* GdTbCu2O2Te2 (P4mm): DFT-r2SCAN electron mass (in the ab plane) 4.2 m_e, electron mass (along c) 1.3 m_e
* C$_{17}$H$_{16}$O$_{3}$S (P$\bar{1}$, no. 2): r2SCAN+rVV10 electron mass (at 20° from a) 3.0 m_e, electron mass (at 20° from the normal to the ac plane) 14 m_e, electron mass (at 9° from c) 32 m_e